DFT results

PET-OMAD-S (machine-learned potential) predicts that an atomically thin sheet of ordered GeAs0.5P0.5 has an E_form of 0.01 eV atom⁻¹.
rSCAN gives Hf2Co3GeSi3 [Amm2] (remark: doubtful: it includes the strain energy of another functional's geometry) an E_form of -0.39 eV atom⁻¹.
DFT (PBE) predicts that ordered AlP0.25Sb0.25As0.5 [Cm] has an E_form of -0.40 eV atom⁻¹.
PBE+D3(BJ) predicts that BiInSb2Te6 [Cm] has an E_form of -0.18 eV atom⁻¹.
PET-MAD-S 1.6 (machine-learned potential) gives ordered Hg0.5Cd0.5Se0.5Te0.5 [R3m] an E_form of -0.45 eV atom⁻¹.
AM05 predicts that HfScW2Mo2 [Imm2] (remark: doubtful: it includes the strain energy of another functional's geometry) has an E_form of -0.04 eV atom⁻¹.
DFT (PBE) gives Si8GeCSn6 [Cm] an E_form of 0.31 eV atom⁻¹.
r2SCAN meta-GGA gives cubic BN (remark: doubtful: it includes the strain energy of another functional's geometry) an E_form of -1.36 eV atom⁻¹. In experiments on it, the formation enthalpy is -266.1 kJ/mol (cubic (c-BN), 298 K).
PET-OMAD-S (machine-learned potential) gives an atomically thin sheet of 1T-TiSe2 [P-3m1] (1 monolayer) (remark: doubtful: it includes the strain energy of another functional's geometry) an E_form of -1.12 eV atom⁻¹.
DFT (PBE) gives ordered Hf0.5Ti0.5SiGe [P2] (remark: doubtful: it includes the strain energy of another functional's geometry) an E_form of -0.45 eV atom⁻¹.
SevenNet-l3i5 (machine-learned potential) gives MnCoBi2Sb2 [Pm] an E_form of 0.01 eV atom⁻¹.
DFT (PBEsol) predicts that ZrSnSe4 [P2/m] (remark: doubtful: it includes the strain energy of another functional's geometry) has an E_form of -0.79 eV atom⁻¹.
r²SCAN+rVV10 predicts that BiIn2SbTe6 [Cm] (remark: doubtful: it includes the strain energy of another functional's geometry) has an E_form of -0.28 eV atom⁻¹.
r²SCAN+rVV10 predicts that an atomically thin sheet of Sb2Se2Te [R-3m] (1 monolayer) (remark: doubtful: it includes the strain energy of another functional's geometry) has an E_form of -0.14 eV atom⁻¹.
DFT (PBE) predicts that ordered Al0.5In0.5N [R-3m] has an E_form of -0.33 eV atom⁻¹.
DFT (PBE) gives ordered Sc0.5In0.125Al0.25Ga0.125N [P2/m] (remark: doubtful: it includes the strain energy of another functional's geometry) an E_form of -1.30 eV atom⁻¹.